First-principles data

## 6-layer WS2 in AbA BcB AbA CaC AbA BcB stacking, registry given bottom first, anions in caps
HSE06 on r2SCAN+rVV10 geometries results
remark: not checked against measurements
contribution of layer 5 from the bottom to the conduction band minimum: 0.00 %
contribution of layer 6 from the bottom to the conduction band minimum: 0.00 %